Simulation summary

When Cl on O's site in rutile SnO2 [P42/mnm] (charge +1) is calculated with r²SCAN, the Cl displacement from the ideal lattice site is 0.08 angstrom.